Calculated properties

According to DD-r²SCAN, $\mathrm{P_{O}}$ in alpha-aluminium oxide in R$\bar{3}$c, rhombohedral (net spin 0 μB at charge +1 and 1 μB at charge 0) (remark: a lower electronic state was found; such values missed their lab check) has a photon energy of vertical emission on electron capture at charge +1, if radiative of 2.11 eV, a vertical photoionisation energy for electron release from charge state 0 of 7.64 eV, an E$_{em}$ for hole capture at q = 0 (vertical, if radiative) of 2.51 eV and an E$_{abs}$ for hole photoemission to the valence band from q = +1 (vertical) of 8.04 eV.
At the DFT-r2SCAN level, the $\mathrm{V_{O}}$–$\mathrm{F_{O}}$ center in m-hafnium dioxide (on the O site with 4 Hf neighbours at a mean 2.20 Å and the O site with 3 Hf neighbours at a mean 2.08 Å, net spin 1 μB at charge +2 and 0 μB at charge +1, in a metastable form at charge +2) (remark: the pair isn't bound at some charges; the host also self-traps holes; such energies were too low in their lab check) shows an E$_{em}$ for hole capture at q = +1 (vertical, if radiative) of 1.75 eV and an E$_{abs}$ for hole photoemission to the valence band from q = +2 (vertical) of 3.62 eV.